First-principles data

Q: What does PBEsol give for an ultrathin sheet of ordered MoS0.5Se1.5 (uniaxially strained by -1.5% along a shortest lattice vector) (remark: doubtful)?
A: The electron affinity (EA) is 3.71 eV.

Q: What does WC give for an ultrathin sheet of ordered GeS0.5Se0.5 (biaxial strain ε_∥ = +4.8%)?
A: The electron affinity (EA) is 3.73 eV.

Q: What does HSE06 give for an ultrathin sheet of GeSe (biaxial strain ε_∥ = +3%)?
A: The electron affinity (EA) is 3.38 eV.

Q: What does MS2 give for an ultrathin sheet of PtSSe (biaxial strain ε_∥ = -2%) (remark: doubtful)?
A: The electron affinity (EA) is 4.71 eV.

Task: estimate the PBE+D3(BJ) result for a sheet of CdMgCl4 (+3.2% biaxial strain in its plane).
Answer: electron affinity (EA) 3.92 eV

Task: estimate the PBEsol result for an ultrathin sheet of ScTeCl.
Answer: electron affinity (EA) 4.91 eV

Task: estimate the PBEsol result for an ultrathin sheet of PbSe (lead selenide).
Answer: electron affinity (EA) 3.29 eV

Q: What does PBE+D4 give for an ultrathin sheet of ordered InSe0.5S0.5 (biaxial strain ε_∥ = +0.5%) (remark: doubtful)?
A: The electron affinity (EA) is 4.41 eV.